First-principles data

Q: What does transition-state theory on optB88-vdW//r2SCAN+rVV10 give for the reaction MoCl5 → MoCl4* + Cl* at a full inhibitor layer of diethyl disulfide (bound by Et2S2 → 2 C2H5S*; 2.8 per nm²) on bare TiN(100) (1.78 nm² cell, gas at 10 Pa) (remark: not checked against measurements; from a constrained structure, not a true saddle; other bonds change too; the top may be a constrained point on the way into the layer; with estimated vibrations)?
A: The log kb (base 10, backward reaction, s⁻¹) at 400 °C is 6.9.